Computed values

According to harmonic transition-state theory on optB88-vdW//rev-vdW-DF2, the dissociation of adsorbed HCOOH into adsorbed COOH and H on Br-precovered Mo(110) (5.3 Br atoms per nm²) (slab cell with a surface area of 1.12 nm²) (remark: the same calculation in rev-vdW-DF2 missed its lab check on clean surfaces' barriers; the layer rearranges into a higher form than its reference, and a lower one may exist; the barrier may be too high, as the path starts above the reactants' lowest state) has a lg(k_fwd/s⁻¹) at 200 °C of 10.0, a lg(k_fwd/s⁻¹) at 300 °C of 10.7, a lg(k_fwd/s⁻¹) at 400 °C of 11.1 and a log10 kb (s⁻¹ per site, unit coverages) at 300 °C of 4.6.
At the harmonic transition-state theory on r²SCAN+rVV10//rev-vdW-DF2 level, the dissociation of adsorbed SiH4 into adsorbed SiH3 and H on O-precovered Ru(0001) (7.9 O atoms per nm²) (slab cell with a surface area of 1.02 nm²) (remark: the same calculation in rev-vdW-DF2 missed its lab check on clean surfaces' barriers; it may split as it lands) shows a lg(k_fwd/s⁻¹) at 200 °C of 12.6, a lg(k_fwd/s⁻¹) at 300 °C of 12.6 and a lg(k_fwd/s⁻¹) at 400 °C of 12.7.